formula & space group & theory & spin splitting of the valence band [meV] & conduction band spin-splitting energy [meV] \\
\hline
C24H23NO5S & P1 & r²SCAN+SOC & 0.00 & 0.00 \\